Computed values

Calculations on Hf(NO3)4 adsorbed on a full inhibitor layer of (dimethylamino)trimethylsilane (bound by SiMe3(NMe2) + H* → SiC3H9* + C2H7N; 2.8 per nm²) on amorphous SiO₂ film surface with an areal OH density of 4.1/nm² (1.45 nm² of surface per supercell) with rev-vdW-DF2//r2SCAN+rVV10 (remark: not checked against measurements; one patch of a glass that a learned potential made; the slab has a lower form) yield an adsorption energy for molecular (undissociated) adsorption, negative if favourable of -0.57 eV.

Calculations on bis(tert-butylimido)bis(dimethylamido)molybdenum adsorbed on a full inhibitor layer of trimethoxy(propyl)silane (bound by Si(nPr)(OMe)3 → SiC5H13O2* + CH2O* + ½ H2; 2.0 per nm²) on clean Mo(110) (1.54 nm² of surface per supercell) with r2SCAN+rVV10 (remark: not checked against measurements) yield an adsorption energy for molecular (undissociated) adsorption, negative if favourable of -0.90 eV.

With r2SCAN+rVV10, we obtain for bis(dimethylamino)dimethylsilane adsorbed on bare W(110) (1.13 nm² cell) an adsorption energy for molecular (undissociated) adsorption, negative if favourable of -1.95 eV.

Calculations on bis(ethylcyclopentadienyl)ruthenium adsorbed on a full inhibitor layer of dichlorodimethylsilane (bound by SiMe2Cl2 → SiC2H6Cl* + Cl*; 1.7 per nm²), less one molecule per cell, on TiN(100) (clean surface) (1.78 nm² of surface per supercell) with rev-vdW-DF2//r2SCAN+rVV10 (remark: not checked against measurements) yield an adsorption energy for molecular (undissociated) adsorption, negative if favourable of -1.20 eV.